Computed values

crystal, space group, functional, ΔE_f [eV atom⁻¹]
GeRu2O5, P21, r²SCAN, -1.27
Rh(BF4)F2, C2/m, r²SCAN, -2.37